Within r2SCAN+rVV10, the etch step (*O)Si(CH3)3 + HF(g) + H2O(g) → *OH + H2O(g) + SiF(CH3)3(g) (HF breaking the last Si-O back bond, with H2O as the proton's relay) on α-cristobalite SiO2(101) surface with 4.9 single silanols/nm² (1.63 nm² slab model) is found to have a highest occupied level of the slab (before the step, relative to vacuum) of -7.30 eV, a lowest unoccupied level of the slab (before the step, relative to vacuum) of -1.37 eV and a change in the cell's outward dipole (at the transition state, from the surface before the step) of -0.40 e Å.